1. SiO₂(101) (α-cristobalite, single SiOH: 4.9 nm⁻²), N atom (in C6H20HfLaN3O2; bonded to 2 C and Hf; one of 2 alike) of the adsorbed product of the step La-O-H* + Hf(NMe2)4 → La-O-Hf(NMe2)3* + HNMe2 (earlier: LaCp3 binds at O-H and loses Cp as CpH, then H2O replaces the grafted group's Cp with OH, releasing CpH (twice)), θ = 0.61 nm⁻²: r²SCAN+rVV10 (remark: the product may have lower forms) r(N-C) 1.45 Å, r(N-Hf) 2.04 Å, Δz above the uppermost heavy atom of the adsorbate-free surface 2.4 Å